First-principles data

With B3LYP-D4/C-PCM, we obtain for the fourth transition state in the aqueous cleavage of the In-As bond of In(OH)2(H2O)-AsH2 (a cluster model of InAs) by acetic acid (3 further explicit waters, etchant at 1 mol/L, a path on which the metal first binds the new group; at this point: In-As breaks) (remark: the vibrations don't confirm a saddle) a d(In–As) for the bond to the leaving group of 3.725 Å and an unsigned wavenumber of the imaginary mode of 15 cm-1.

With PBE0-D3(BJ), we obtain for gaseous Sn(SiMe3)4 a Sn-Si bond distance, center to ligand of 2.567 Å, an IAO atomic charge at the Sn centre of -0.14 e and a net atomic charge of the central tin atom by Bader partitioning of 0.00 e.

With r2SCAN meta-GGA, we obtain for an O atom (bonded to 2 Ga and 2 Zn; to 1 Ga and 2 Zn without the defect; 3.84 Å from the defect) at interstitial H (charge +1; as a hydroxyl; nearest metals Zn at 2.3 Å, Zn at 2.4 Å, Ga at 2.5 Å, In at 2.9 Å and In at 2.9 Å) in a-In–Ga–Zn–O with cation ratio In:Ga:Zn = 2:1:3 (remark: not checked against measurements; a learned potential made the glass; without the cell's charged background, about 0.2 eV higher per unit of positive charge; with the core hole its sign may differ) an initial-state O 1s core-level binding energy shift relative to the O average in the defect-free film of -0.24 eV and an O 1s BE shift (initial state only, same atom, defective minus pristine) of 0.31 eV.

With ωB97X-D3(BJ), we obtain for gaseous Cr(CO)6 (name: hexacarbonylchromium) a Cr–C distance (center to ligand) of 1.910 Å, a minimum C-Cr-C angle of 90 ° and a largest C–Cr–C bond angle of 180 °.

Calculations on a Ga atom (bonded to 6 O; 3.73 Å from the defect) at an O vacancy holding one H (charge +1; as H on metal; the missing O was bonded to 1 In, 1 Ga and 1 Zn; nearest metals Ga at 1.7 Å, Zn at 2.1 Å, In at 2.3 Å, Zn at 2.8 Å and Zn at 3.0 Å) in InGaZnO4 with an amorphous structure with LAK on r2SCAN geometries (remark: such values missed their lab check; a learned potential made the glass) yield a ⁷¹Ga QCC (C_Q) of 9.4 MHz.

Calculations on the reaction SiH3(NiPr2) → SiH2(NiPr2)* + H* (SiH3(NiPr2) = (diisopropylamino)silane) at a full inhibitor layer of aniline (bound by aniline → C6H6N* + ½ H2; 5.4 per nm²), less one molecule per cell, on bare Cu(111) (1.48 nm² cell) with r2SCAN+rVV10 (remark: not checked against measurements; from a constrained structure, not a true saddle) yield an ETS relative to the separated reactants of 1.69 eV and an activation barrier from the adsorbed state of 2.08 eV.

Calculations on Si(CH3)3(N(C(CH3)(NCH3))(CH3))(ads) on cobalt (0001) with rev-vdW-DF2 (remark: this method missed its lab check) yield an adsorbate binding energy (negative = attractive) of -1.39 eV and an E_f (vs. CH4(g), NH3(g), SiH4(g), H2(g)) of 3.55 eV.

Calculations on MoOCl4 adsorbed on a full inhibitor layer of bis(dimethylamino)dimethylsilane (bound by SiMe2(NMe2)2 → SiC4H12N* + C2H6N*; 1.1 per nm²), less one molecule per cell, on TiN (100), bare (surface cell area 1.78 nm²) with transition-state theory on r2SCAN+rVV10 (remark: not checked against measurements; its electronic state is in doubt; with estimated vibrations) yield an Arrhenius activation energy of molecular desorption at 400 °C of 6.51 eV, a log10 of the prefactor of molecular desorption in s⁻¹ at 400 °C of 18.9, a log10 of the first-order rate constant for molecular desorption in s⁻¹ at 250 °C of -43.9, a log10 of the first-order rate constant for molecular desorption in s⁻¹ at 400 °C of -29.9 and a log10 of the first-order rate constant for molecular desorption in s⁻¹ at 550 °C of -21.0.

With HSE06 on r2SCAN geometries (VASP), we obtain for Te_Si at a single Shockley stacking fault (1SSF) of type (3,1) on (0001) in carborundum [P63mc] (polytype 4H, Zhdanov sequence running towards the Si face, q = 0, referenced to its cubic (k) site in the bulk) (remark: not checked against measurements; a lower structure may be missing) a relative defect energy ΔE at a cubic (k) site 0.9 Å from the fault mid-plane towards the anion-polar face of -0.189 eV and a site energy ΔE in a hexagonal (h) stacking environment, 1.6 Å from the centre of the planar defect towards the cation-terminated face of -0.093 eV.

With ωB97M-V//ωB97X-D3(BJ), we obtain for the gas-phase dissociative electron attachment e⁻ + Zn(Me-amd)2 → Zn(Me-amd) + Me-amd⁻ (Me-amd: N,N'-dimethylacetamidinato) (remark: not checked against measurements) a minimum energy thermochemically required for the reaction at 0 K of 2.02 eV.

With scalar-relativistic r2SCAN, we obtain for the Si + S system (two neutral atoms in free space) (lowest-energy state found, separate α and β spatial orbitals) a Nα − Nβ at R = 0.4 Å of 2, a Nα − Nβ at R = 0.45 Å of 2, a Nα − Nβ at R = 0.5 Å of 2, a Nα − Nβ at R = 0.6 Å of 0.00, a Nα − Nβ at R = 0.7 Å of 0.00 and a Nα − Nβ at R = 0.8 Å of 0.00.

With B3LYP-D4/C-PCM with no outer waters, we obtain for BiCl(OH)(H2O)4⁺ (aq) (pentagonal pyramidal, singlet) an internuclear distance of the Bi–Cl bond of 2.630 Å, a Bi–OH bond length of 2.120 Å, a shortest Bi–O(water) distance of 2.513 Å and a longest Bi–OH2 bond length of 2.685 Å.

Calculations on gaseous Al(C2H5)Br2 (10 Pa in a N2 background of 100 Pa) with unimolecular rate theory on CCSD(T)//PBE0-D3(BJ) (remark: the same calculation in ωB97M-V missed its lab check on main-group rates) yield a log10 of the total unimolecular decomposition rate constant in s⁻¹ at 100 °C, one-step channels of -9.7, a log10 of the total unimolecular decomposition rate constant in s⁻¹ at 200 °C, one-step channels of -4.9, a log10 of the total unimolecular decomposition rate constant in s⁻¹ at 300 °C, one-step channels of -1.8, a log10 of the total unimolecular decomposition rate constant in s⁻¹ at 400 °C, one-step channels of 0.3 and a T at which k_uni,tot = 0.01 s⁻¹ (one-step decomposition) of 295 °C.

With LAK ΔSCF on r2SCAN geometries, we obtain for an O atom (bonded to 1 Si at 1.64 Å and 2 Al at 1.82 to 1.95 Å; bonded to the added Si; 3.9 Å into the amorphous Al2O3 from the electrode's outer plane) at Si on Al's site (2.9 Å into the amorphous Al2O3 from the electrode's outer plane) in a stack of amorphous Al2O3 capacitor with Mo(110) electrodes and 6.2 excess O atoms per nm² (remark: atoms' shifts narrowly missed their lab check; one small model of the interface; the stack has a lower, rebuilt form; includes a wider rearrangement of the stack; the shift's zero is unsure by a few tenths of an eV) an EB(O 1s) − ⟨EB⟩(O 1s in defect-free amorphous Al2O3, 3–5.5 Å from the metal) of 1.75 eV.

Calculations on wurtzite GaN with Sc on 50% of the cation sites ((0001) film at +2% biaxial strain, one quasi-random Ga24Sc24N48 cell) with r2SCAN+rVV10 yield an effective coordination number around Ga of 4.0, a mean bond length around Ga of 1.976 Å, an effective coordination number around Sc of 4.1, a mean bond length around Sc of 2.110 Å, an effective coordination number around N of 3.9 and a mean bond length around N of 2.033 Å.

With PBE0-D3(BJ)//ωB97X-D3(BJ), we obtain for the gas-phase formation of Ir(SiH3)(CO)3 and SiH3CH2CHCH2 from Ir(CH2CHCH2)(CO)3 and Si2H6 by silylation (remark: not checked against measurements) an enthalpy of reaction at 298 K of -16.9 kJ/mol.

Calculations on the gas-phase electron-impact dissociative ionization SiCl2BrI + e⁻ → Br⁺ + SiCl2I + 2e⁻ with ωB97M-V//ωB97X-D3(BJ) (remark: not checked against measurements) yield a minimum energy thermochemically required for the reaction at 0 K of 15.49 eV.

With r2SCAN meta-GGA, we obtain for the (Nb_{Hf}–Vac_{O}) defect complex in monoclinic hafnium(IV) oxide [P21/c] (O site with 3 Hf ligands, mean bond length 2.08 Å, net spin moment 0 μB when the charge is +3 and 1 μB when it is +2) (remark: the pair isn't bound at some charges; from an extrapolated curve; such barriers missed their lab check, and real ones can be far lower) a classical electron capture barrier at charge +3 from the configuration coordinate diagram of 0.50 eV.

With RPBE//rev-vdW-DF2, we obtain for the reaction Rh(C2H4)2(acac)(g) + 47/2 H2O2(g) → Rh(s) + 9 CO2(g) + 31 H2O(g) (acac: acetylacetonate) (remark: this method missed its lab check, putting depositions too far uphill) a ΔE_elec of reaction of -75.16 eV, a reaction free energy at 200 °C with each gas at 1 bar of -85.65 eV, a reaction free energy at 300 °C with each gas at 1 bar of -87.72 eV and a reaction free energy at 400 °C with each gas at 1 bar of -89.74 eV.

With r2SCAN on r2SCAN+rVV10 geometries, we obtain for a surface O atom (bonded to Si, and to Si of the adsorbate; 0.5 Å below the adsorbate-free surface's top heavy atom) beside reacted SiH3(NiPr2) (split into C6H16NSi (on O) and H (on Si)) on amorphous SiO2 surface with OH at an areal density of 4.1 nm⁻² (surface concentration Γ = 0.69 nm⁻²) (remark: one small patch, and a learned potential made the glass; the surface is metastable, as it has a lower form; other products may be lower) a Bader atomic charge q(O) in the electronic ground state of -1.63 e and an O Bader charge (core-hole state, incl. hole charge) of -0.92 e.

With RPBE//rev-vdW-DF2, we obtain for AlH(CH3)2F adsorbed on Al-terminated RuAl(100) (remark: the same calculation in rev-vdW-DF2 missed its lab check) a formation energy referenced to solid Al and gas-phase CH4, HF and H2 of -1.42 eV.

Calculations on the point defect Mn_{i} in rock-salt magnesium monoxide (μi = μi(pure element) for every species) with HSE06 hybrid DFT (remark: a lower state may be missing; the guest may have taken a host atom's site; a hybrid suits this metal reservoir poorly; not checked against measurements) yield a formation energy at the VBM for charge state +4 of -0.97 eV.

With LAK, we obtain for interstitial F in a stack of amorphous HfO2 between Ti3AlC(001) electrodes (1.7 Å from the electrode's outer plane at interface 1, 7.2×10¹³ per cm²) (remark: one site in one model) a Bader electrons gained by the electrode from the defect of -0.34 and a fluorine Bader charge of -0.83 e.

With PBE0-D3(BJ) on r2SCAN+rVV10 geometries, we obtain for the reaction Si-O + HCl → Si-Cl + H-O of one molecule with one Si-O bond in amorphous silicon oxycarbide with 9% C and no H (modelled as Si42C10O64) (at one 1.67 Å bond picked as typical, with the attacked Si bonded to 3 O and 1 C, and the leaving O to 2 Si at an angle of 131° to the bond) (remark: the glass is a bond-switching model) a theoretical Eg (Γ point, unreacted cell without the molecule) of 6.71 eV, a theoretical HOMO–LUMO gap of the reactant-complex cell at Γ of 6.78 eV, a theoretical HOMO–LUMO gap of the transition-state cell at Γ of 6.21 eV and a theoretical Γ-point electronic gap of the cell in the reaction's final state of 6.70 eV.